Computed values

rhombohedral potassium lithium silicide K29Li3Si32 (R-3) / the study of doping limits (r2SCAN+rVV10, against HSE06's band edges) / p-type Fermi level limit above E_v: 1.49 eV / n-type doping limit below the conduction band minimum: 1.04 eV / lesser of the p-type doping limit above E_V and the n-type doping limit below E_C: 1.04 eV
tetragonal Ba5Ge3O(112) surface (P4/ncc) / r2SCAN+rVV10 / electron work function: 2.0 eV